DFT results

hybrid DFT (HSE06) gives Sc2CoIn8 (P4/mmm) a density of states within about 0.4 eV of the Fermi level of 0.359 states/eV per atom, a shear modulus (Hill average) of 32.48 GPa, a Young's modulus (Hill average) of 84.80 GPa, an elastic constant C11 of 128.3 GPa, an elastic constant C12 of 43.91 GPa and an elastic constant C13 of 46.40 GPa.
DFT (LDA) predicts that BiO2 (I41/amd) has a density of states within about 0.2 eV of the Fermi level of 0.265 states/eV per atom.
PBEsol+U gives CmO2 (No. 225) (-1% biaxial strain in the (111) plane) (remark: doubtful) a density of states within about 0.2 eV of the Fermi level of 0.559 states/eV per atom, a mean Fermi velocity of 2.188 10⁵ m/s and a spin polarisation near the Fermi level of 100 %.
DFT-PBEsol gives CoPtCu5 (No. 8) (+1% biaxial strain in the (001) plane) a density of states within about 0.2 eV of the Fermi level of 0.720 states/eV per atom, a spin polarisation near the Fermi level of -54.34 %, a largest spin moment on one atom of 1.605 μB, an energy relative to the unstrained cell of 2.135 meV/atom and a mean in-plane stress, positive in tension of 2.892 GPa.
HSE12s gives Sc2CoRh3Sn2 (Fmmm) (-1.5% uniaxial strain along [100]) a density of states within about 0.2 eV of the Fermi level of 0.392 states/eV per atom.
GAM gives Ba2SrIrO6 (No. 225) a largest spin moment on one atom of 1.557 μB.
MACE-MPA-0 (machine-learned potential) predicts that CdLa2MnO6 (No. 146) (R3 order with 57% unlike pairs) has a transverse speed of sound in a polycrystal of 2.435 km/s and an elastic Debye temperature of 339.9 K.
RPA@r2SCAN predicts that CaScS2 (No. 166) has a formation energy of -2.24 eV/atom.